Within rev-vdW-DF2, the H-transfer step from adsorbed CHC(O)CHCC(C)CC to the Ru(10-11) surface, CHC(O)CHCC(C)CC* → CCC(C)CCHC(C)O* + H* (remark: not checked against measurements) is found to have a surface reaction energy ΔE, each adsorbate in its own cell of -0.19 eV.
Within r²SCAN, an O atom (bonded to 3 In and 1 Zn; 2.54 Å from the defect) at an O vacancy holding two H (charge 0; as two H on metals; the missing O was bonded to 2 In and 2 Zn; nearest metals In at 1.9 Å, In at 2.2 Å, Zn at 2.3 Å, Zn at 2.3 Å and Ga at 3.4 Å) in reduced-density amorphous InGaZnO4 (ρ = 5.24 g cm⁻³) (remark: such values missed their lab check; a learned potential made the glass) is found to have a NQCC C_Q for ¹⁷O of 1.81 MHz and an EFG asymmetry parameter η of 0.56.
Within scalar-relativistic MP2, the Se–Re pair (neutral atoms, isolated) (lowest electronic state found, relative to the separated-atom limit) (remark: not checked against measurements) is found to have an interaction potential at an internuclear distance of 0.6 Å of 1574.0 eV, an interaction potential at an internuclear distance of 0.7 Å of 873.7 eV, an interaction potential at an internuclear distance of 0.8 Å of 517.5 eV and an interaction potential at an internuclear distance of 0.9 Å of 318.9 eV.
oxygen vacancy near the a-ZrO2/a-Al2O3 interface (0.1 Å into the amorphous Al2O3 from interface 1, total charge 0, reaction: the O vacancy + H2 → 2 H on its cations) was studied in RPBE (remark: one path at one site in one model; the H2 is bound to the site; not checked against measurements), where its final-state energy relative to the isolated neutral site and gas-phase H2 equals 0.09 eV.